DFT results

| compound | symmetry | case | method | remark | ΔE_f [eV] |
|---|---|---|---|---|---|
| Ba4Sn2Bi5 | P-1 | neutral Sn vacancy, 33-atom cell, from the pure elements | HSE06 | doubtful: it includes the strain energy of another functional's geometry | 0.27 |
| Au8Cu3 | C2/m, monoclinic | neutral Au vacancy defect (Vac_Au) (site 4 of 4), 33-atom supercell, Cu-rich conditions | HSE06 | doubtful: it includes the strain energy of another functional's geometry | 0.71 |